Simulation summary

Compound	Symmetry	System	Theory	Remark	Result
Au3InSnBi	R3	+1.8% shear strain between [11-20] and [1-100]	GGA-PBEsol	-	softest optical mode frequency at q = 0 (negative if unstable) 33.17 cm^-1
BeZn3SeTe3	Pmm2	-	GGA-PBEsol	-	average volume per atom 24.9 Å^3/atom
Fe2P2Y	I4/mmm	-	HSE12s	-	softest optical mode frequency at q = 0 (negative if unstable) 179.3 cm^-1
AlGa2Ir3	P4/mmm	(001)-plane biaxial strain: +1.5%, cell clamped out of plane	TM	doubtful: the average over energy may be far from the value at the Fermi level itself, and can even change the other way	N(E) within ~0.2 eV of EF 0.430 states/eV per atom
ordered MgSe0.5Te0.5	P4/mmm	shear strain of +2.25% between the [100] and [001] directions	GGA-PBEsol	-	strain energy 1.255 meV per atom; τ 0.774 GPa
PdPtTe2	Pmmm	-	DFT-LDA	-	N(E) within ~0.2 eV of EF 0.186 states/eV per atom; average Fermi velocity 4.927 10⁵ m/s
AuCoP	P4/nmm	-	HSE	-	calculated energy gap 0.00 eV
CdHg4Te5	I-4m2	-	PET-MAD-S 1.6 (machine-learned potential)	-	bulk modulus K 38 GPa